Calculated properties

| formula | symmetry | expt. | theory | remark | E_f [eV atom⁻¹] |
|---|---|---|---|---|---|
| MoCo | Pmma | - | MACE-MPA-0 (machine-learned potential) | - | 0.05 |
| monoclinic Sr2LaHfO6 | #12 | - | LDA | doubtful: it includes the strain energy of another functional's geometry | -3.35 |
| tetragonal La2N | #123 | - | RPA@r2SCAN | doubtful: it includes the strain energy of another functional's geometry | -0.80 |
| hexagonal YZn3P3 | #194 | - | SevenNet-0 (machine-learned potential) | - | -0.63 |
| Fr2CaZnI6 | P-3m1 | - | r2SCAN+SOC | - | -1.58 |
| SrRu2BGe2 | P4/mmm | - | SOGGA | - | -0.46 |
| tetragonal In2Te3 | #109 | In2Te3 (F-43m): formation enthalpy -45.8 kcal/mol (298 K) | PBEsol | - | -0.23 |
| tetragonal Sr2ZnO2Cl2 | #139 | - | r2SCAN+rVV10 | - | -2.64 |